Calculated properties

We ran DFT (r2SCAN) on Mg$_{2}$CrN$_{3}$ (space group Cmc2$_{1}$) and found that its density is 3.37 g/cm³ and its cohesive energy is 4.40 eV/atom.